We ran DFT (r2SCAN) on a ScIn(211) slab (space group P4/mmm) and found that its work function Φ is 3.73 eV.

We ran DFT (r2SCAN) on ScInTe3 (space group R3m) and found that its E_f is -0.94 eV per atom.

We ran DFT (r2SCAN) on MnCo₂Ga₃ (space group P4/mmm) and found that its atomic volume is 12.4 A^3/atom.

When a Hg₂Cd₂ZnTe₅(510) slab (space group Cm) is calculated with r²SCAN+rVV10, the surface energy is 0.33 J m⁻².

We ran r²SCAN, harmonic on NaBC (space group P63/mmc) and found that its lowest zone-center optical phonon frequency from r2SCAN (imaginary modes shown as negative) is 162 1/cm, its highest Γ-point phonon frequency without LO-TO splitting (r2SCAN) is 1071 1/cm, its lowest cell-doubling phonon frequency (r2SCAN, negative if imaginary) is 89 1/cm, its frequency of the most unstable phonon mode from r2SCAN (negative, or 0 if all modes are stable) is 0 1/cm, its phonon cutoff frequency from r2SCAN is 1161 1/cm and its average phonon frequency ⟨ω⟩ calculated with r2SCAN is 561 1/cm.

When Cu₇Si (space group Fm3̄m) is calculated with DFT (r2SCAN), the atomic volume is 11.5 A^3/atom.

When the (101) surface of VNiGe (space group Pnma) is calculated with DFT (r2SCAN), the work function Φ is 4.29 eV.

When TiMoB (space group Cmcm) is calculated with r²SCAN, harmonic, the lowest zone-center optical phonon frequency from r2SCAN (imaginary modes shown as negative) is 174 1/cm, the highest Γ-point phonon frequency without LO-TO splitting (r2SCAN) is 753 1/cm, the lowest cell-doubling phonon frequency (r2SCAN, negative if imaginary) is 79 1/cm, the frequency of the most unstable phonon mode from r2SCAN (negative, or 0 if all modes are stable) is 0 1/cm, the phonon cutoff frequency from r2SCAN is 759 1/cm and the average phonon frequency ⟨ω⟩ calculated with r2SCAN is 356 1/cm.

When a rhombohedral BaCN₂(112̄0) slab is calculated with DFT (r2SCAN), the ionization potential is 4.17 eV.

When La₃Ni₂In₃ (space group C2/m) is calculated with DFT (r2SCAN), the modulus of elasticity in shear is 26 GPa and the E is 69 GPa.

We ran DFT (r2SCAN) on SmCu₄Hg (space group F4̄3m) and found that its density ρ is 10.74 g cm⁻³, its decomposition energy ΔEd (compound minus competing phases) is -10 meV atom⁻¹ and its DOS at the Fermi level is 0.44 per eV per atom.

We ran r²SCAN, Reuss's bound at 300 K on BaCuSF (space group P4/nmm) and found that its Reuss bulk modulus KR at room temperature (r2SCAN) is 60.7 GPa.